Calculated properties

With rev-vdW-DF2, we obtain for Rh(cyclo[CH2CHCHCHCHCH])(EtCp) adsorbed on Rh(211) (remark: a bond is so stretched that an adsorbate may be little more than its pieces; some starts fell apart, so it may be short-lived) a shortest Rh-Rh bond length at the adsorbate/surface interface of 2.57 Å, a shortest C–Rh bond length between adsorbate and surface of 2.13 Å, a largest C-C bond length inside the adsorbate of 1.53 Å and a Rh–C bond distance in the adsorbate of 2.10 Å.